Simulation summary

vitreous Si3N4, one Ne atom, energetically preferred site in one glass model, centered 2.43 Å from the nearest atom of the unperturbed network, closest approach Ne–N at 2.50 Å, guest at rest
functional: r2SCAN+rVV10
remark: a learned potential made the glass
harmonic wavenumber of the guest with the glass held still (highest mode): 240 cm-1
harmonic wavenumber of the guest with the glass held still (2nd highest mode): 180 cm-1
harmonic wavenumber of the guest with the glass held still (3rd highest mode): 90 cm-1

amorphous silicon oxycarbide with 9% C and no H (modelled as Si42C10O64), one NH3 molecule, at one cell's bottleneck, in a ring of 14 Si, 2 C and 12 O atoms, centred 2.97 Å from the nearest atom of the undisturbed glass, closest contact H to O 2.45 Å, at the transition state
functional: r2SCAN+rVV10
remark: the glass is a bond-switching model; for the intact gas, which may also react with the glass; a lower path may be missing
harmonic wavenumber of the guest with the glass held still (7th highest mode): 250 cm-1
harmonic wavenumber of the guest with the glass held still (8th highest mode): 160 cm-1
harmonic wavenumber of the guest with the glass held still (9th highest mode): 150 cm-1
harmonic wavenumber of the guest with the glass held still (10th highest mode): 90 cm-1

borophosphosilicate glass with three B and two P to 14 Si (modelled as Si28B6P4O75), one NH3 molecule, at one cell's bottleneck, in a ring of 8 Si, 3 B, 1 P and 12 O atoms, centred 2.08 Å from the nearest atom of the undisturbed glass, closest contact H to O 1.91 Å, at the transition state
functional: r2SCAN+rVV10
remark: the glass is a bond-switching model; a lower path may be missing
harmonic wavenumber of the guest with the glass held still (7th highest mode): 640 cm-1
harmonic wavenumber of the guest with the glass held still (8th highest mode): 560 cm-1
harmonic wavenumber of the guest with the glass held still (9th highest mode): 420 cm-1
harmonic wavenumber of the guest with the glass held still (10th highest mode): 360 cm-1
harmonic wavenumber of the guest with the glass held still (11th highest mode): 310 cm-1

amorphous SiO2 network averaging 1/6 OH group per Si atom (model stoichiometry Si36O75H6), one Xe atom, at the saddle point of the hop through one cell's limiting aperture, a ring window of 12 Si and 12 O atoms, centered 2.36 Å from the closest atom of the undeformed glass, nearest contact Xe–O 2.89 Å
functional: r2SCAN+rVV10
remark: the glass is a bond-switching model
harmonic wavenumber of the guest with the glass held still (highest mode): 140 cm-1
harmonic wavenumber of the guest with the glass held still (2nd highest mode): 100 cm-1

organosilicate glass (SiCOH) with one methyl group to three Si (modelled as Si30C10O55H30), one CO2 molecule, at one cell's bottleneck, in a ring of 11 Si and 11 O atoms, centred 2.1 Å from the nearest atom of the undisturbed glass, closest contact O to H 2.34 Å, at the transition state
functional: r2SCAN+rVV10
remark: the glass is a bond-switching model
harmonic wavenumber of the guest with the glass held still (7th highest mode): 80 cm-1
harmonic wavenumber of the guest with the glass held still (8th highest mode): 60 cm-1

hydrogenated amorphous silicon carbonitride (SiCN:H) with 39% H (modelled as Si36N22C28H54), one NO molecule, at one cell's lowest site, centred 2.64 Å from the nearest atom of the undisturbed glass, closest contact N to H 2.39 Å, at rest
functional: r2SCAN+rVV10
remark: the glass is a bond-switching model; the search can miss sites where the gas takes an electron or reacts
harmonic wavenumber of the guest with the glass held still (highest mode): 1950 cm-1
harmonic wavenumber of the guest with the glass held still (2nd highest mode): 140 cm-1
harmonic wavenumber of the guest with the glass held still (3rd highest mode): 80 cm-1
harmonic wavenumber of the guest with the glass held still (4th highest mode): 70 cm-1
harmonic wavenumber of the guest with the glass held still (5th highest mode): 40 cm-1
harmonic wavenumber of the guest with the glass held still (6th highest mode): 30 cm-1

vitreous SiO2, one H2 molecule, energetically preferred site in one glass model, centered 3.06 Å from the nearest atom of the unperturbed network, closest approach H–O at 2.78 Å, guest at rest
functional: r2SCAN+rVV10
remark: a learned potential made the glass
harmonic wavenumber of the guest with the glass held still (highest mode): 4360 cm-1
harmonic wavenumber of the guest with the glass held still (2nd highest mode): 270 cm-1
harmonic wavenumber of the guest with the glass held still (3rd highest mode): 210 cm-1
harmonic wavenumber of the guest with the glass held still (4th highest mode): 140 cm-1

a-SiC:H (42 at.% H, Si40C44H60), one He atom, saddle-point configuration at one amorphous cell's bottleneck, nearest atom 1.22 Å from the bottleneck center in the gas-free matrix, minimum penetrant–matrix distance He–H 2.04 Å
functional: r2SCAN+rVV10
remark: the glass is a bond-switching model
harmonic wavenumber of the guest with the glass held still (highest mode): 360 cm-1
harmonic wavenumber of the guest with the glass held still (2nd highest mode): 290 cm-1

amorphous SiOₓ with x = 1.75 (modelled as Si40O70), one H2O molecule, at one cell's bottleneck, in a ring of 8 Si and 7 O atoms, centred 2.43 Å from the nearest atom of the undisturbed glass, closest contact H to O 1.85 Å, at the transition state
functional: r2SCAN+rVV10
remark: the glass is a bond-switching model
harmonic wavenumber of the guest with the glass held still (7th highest mode): 270 cm-1
harmonic wavenumber of the guest with the glass held still (8th highest mode): 160 cm-1

silicon (amorphous, hydrogenated, 10 at.% H, cell formula H12Si108), one H2O molecule, at one cell's bottleneck, in a ring of 8 Si atoms, centred 1.77 Å from the nearest atom of the undisturbed glass, closest contact O to Si 1.91 Å, at the transition state
functional: r2SCAN+rVV10
remark: a learned potential made the glass; bonds of the glass change; for the intact gas, which may also react with the glass; a lower path may be missing
harmonic wavenumber of the guest with the glass held still (7th highest mode): 350 cm-1
harmonic wavenumber of the guest with the glass held still (8th highest mode): 280 cm-1

OSG (SiCOH) with one methyl group per Si atom (modeled as Si22C22O33H66), one NH3 molecule, bottleneck of one cell, centre to nearest atom in the undisturbed glass: 1.79 Å, closest contact: H–H 2.21 Å, transition state
functional: r2SCAN+rVV10
remark: the glass is a bond-switching model; what the saddle joins is unconfirmed; the barrier is only a lower bound for its path; a lower path may be missing
harmonic wavenumber of the guest with the glass held still (7th highest mode): 330 cm-1
harmonic wavenumber of the guest with the glass held still (8th highest mode): 230 cm-1
harmonic wavenumber of the guest with the glass held still (9th highest mode): 200 cm-1
harmonic wavenumber of the guest with the glass held still (10th highest mode): 160 cm-1
harmonic wavenumber of the guest with the glass held still (11th highest mode): 100 cm-1

organosilicate glass (SiCOH) with CH3/Si = 2/3 (Si27C18O45H54 model), one H2O molecule, saddle-point configuration at one amorphous cell's bottleneck, nearest atom 1.61 Å from the bottleneck center in the gas-free matrix, minimum penetrant–matrix distance H–O 2.07 Å
functional: r2SCAN+rVV10
remark: the glass is a bond-switching model; a lower path may be missing
harmonic wavenumber of the guest with the glass held still (7th highest mode): 170 cm-1
harmonic wavenumber of the guest with the glass held still (8th highest mode): 110 cm-1

vitreous Al2O3, one H2O molecule, saddle-point configuration at one amorphous cell's bottleneck, nearest atom 1.7 Å from the bottleneck center in the gas-free matrix, minimum penetrant–matrix distance H–O 1.87 Å
functional: r2SCAN+rVV10
remark: a learned potential made the glass; for the intact gas, which may also react with the glass; the gas reacts beyond the saddle; a lower path may be missing
harmonic wavenumber of the guest with the glass held still (7th highest mode): 400 cm-1
harmonic wavenumber of the guest with the glass held still (8th highest mode): 340 cm-1

hydrogenated amorphous silicon carbonitride (a-SiCN:H, 21 at.% H, Si46N32C26H28 cell), one H2O molecule, at one cell's bottleneck, in a ring of 4 Si, 3 C and 1 N atoms, centred 1.4 Å from the nearest atom of the undisturbed glass, closest contact H to C 1.51 Å, at the transition state
functional: r2SCAN+rVV10
remark: the glass is a bond-switching model; for the intact gas, which may also react with the glass; a lower path may be missing
harmonic wavenumber of the guest with the glass held still (7th highest mode): 640 cm-1
harmonic wavenumber of the guest with the glass held still (8th highest mode): 580 cm-1

vitreous Si4O5N2, one H2 molecule, TS geometry, bottleneck site of one supercell, within a ring formed by 6 Si, 1 N and 5 O atoms, centred 2.11 Å from the closest atom of the undistorted network, shortest contact H···O = 2.17 Å
functional: r2SCAN+rVV10
remark: a learned potential made the glass
harmonic wavenumber of the guest with the glass held still (highest mode): 4480 cm-1
harmonic wavenumber of the guest with the glass held still (2nd highest mode): 830 cm-1
harmonic wavenumber of the guest with the glass held still (3rd highest mode): 620 cm-1
harmonic wavenumber of the guest with the glass held still (4th highest mode): 550 cm-1
harmonic wavenumber of the guest with the glass held still (5th highest mode): 320 cm-1

Si44N62H26 model of a-SiN:H with 20% hydrogen content, one CH4 molecule, at one cell's bottleneck, in a ring of 6 Si and 6 N atoms, centred 1.58 Å from the nearest atom of the undisturbed glass, closest contact H to H 1.75 Å, at the transition state
functional: r2SCAN+rVV10
remark: the glass is a bond-switching model
harmonic wavenumber of the guest with the glass held still (highest mode): 3430 cm-1
harmonic wavenumber of the guest with the glass held still (2nd highest mode): 3310 cm-1
harmonic wavenumber of the guest with the glass held still (3rd highest mode): 3070 cm-1
harmonic wavenumber of the guest with the glass held still (4th highest mode): 2800 cm-1
harmonic wavenumber of the guest with the glass held still (5th highest mode): 1550 cm-1
harmonic wavenumber of the guest with the glass held still (6th highest mode): 1510 cm-1